formula & symmetry & system & functional & result \\
\hline
Ni$_{28}$Si$_{42}$O & P1 & no spin & DFT-r2SCAN & mean atomic volume 13 Å^3/atom \\
K$_{2}$MnSe$_{2}$ & Ibam & - & DFT-HSE06 & calculated min. direct gap 3.33 eV; bandgap calculated with spin–orbit coupling (SOC) 3.17 eV \\